DFT results

* slab model of the antipolar orthorhombic Pbca HfO₂ (100) surface (free-standing, 7 cation layers), Miller indices referred to a 10.0 × 5.2 × 5.0 Å cell, clean surface: PBEsol on r2SCAN+rVV10 geometries (remark: not checked against measurements) magnitude of the vacuum-level step across the film 0.19 eV